Calculated properties

crystal; case; theory; remark; C_Q (e²qQ/h) of ¹⁷O [MHz]
amorphous InGaZnO_x (In/Ga/Zn molar ratio 4/1/1); "O atom (bonded to 2 In and 1 Ga; 2.70 Å from the defect) at interstitial H (charge -1; as H on metal; nearest metals In at 1.8 Å, In at 2.0 Å, In at 2.4 Å, In at 3.2 Å and In at 3.6 Å)"; LAK on r²SCAN geometries; "such values missed their lab check; a learned potential made the glass; the structure isn't a minimum in HSE06; usually not the lowest form at this charge; includes a lasting rearrangement of the glass"; 5.40